Computed values

| Crystal | Case | Method | Remark | Partial-Hessian imaginary frequency (remaining host atoms fixed) [cm⁻¹] | As–Se distance (attacked atom to leaving atom) [Å] | d(As–F) between the attacked atom and the F from the molecule [Å] | d(F_molecule–H_transferred) [Å] | Interatomic distance between the departing Se and the migrating H [Å] |
|---|---|---|---|---|---|---|---|---|
| amorphous-phase As<sub>2</sub>Se<sub>3</sub> | reaction As-Se + HF → As-F + H-Se of one molecule with one As-Se bond, at the top of the barrier, for one 2.41 Å bond picked for a low TS, first shell of attacked As: 3 Se, of leaving Se: 2 As, angle at that Se: 89° | r2SCAN+rVV10 | a learned potential made the glass | 342 | 4.00 | 2.11 | 1.22 | 1.67 |